Calculated properties

SrAgIn in C2/m / HISS / near-Fermi-level density of states (DOS, window half-width ≈ 0.2 eV): 0.409 states/eV per atom
Zr3O in R-3c / SG4 / near-Fermi-level density of states (DOS, window half-width ≈ 0.2 eV): 0.429 states/eV per atom